4H-Au [P63/mmc], +0.75% uniaxial strain along [0001]
functional: PW91
avg. Fermi velocity v_F: 13.08 10⁵ m/s

ordered W0.375Mo0.625 [C2, No. 5], (001) plane strained biaxially by +2.4%
functional: EAM (force field)
volume: 16.2 Å3/atom

Li2LaAl [Fm-3m]
functional: RPBE+D3
isotropic Poisson ratio (VRH): 0.227
v_L (polycrystal): 4.487 km s⁻¹
polycrystalline shear wave velocity: 2.668 km s⁻¹
Debye temperature from elastic constants: 314.8 K

CrSi2 [Fm-3m]
functional: PBEsol
average DOS within approximately ±0.2 eV of the Fermi level: 0.731 states/eV per atom
avg. Fermi velocity v_F: 4.484 10⁵ m/s
near-E_F spin polarization: -9.07 %
maximum site-projected spin moment: 2.299 μ_B

Si6 Ti1 W1 Zr1 [P2, No. 3]
functional: LAK
heat of formation: -0.31 eV/atom

In4As3Sb [Pmm2]
functional: PBE+D3
remark: doubtful: it includes the strain energy of another functional's geometry
configurational energy (I-42m ordering taken as zero): 1.061 meV/atom

ordered W0.25Mo0.75Se2 [Pm, No. 6]
functional: LDA+SOC
computed band gap E_g: 0.00 eV

Mo1 O6 Sr2 Ti1 [I4/m, No. 87], (110) plane strained biaxially by +2%
functional: r2SCAN
net magnetization: 0.20 μ_B/atom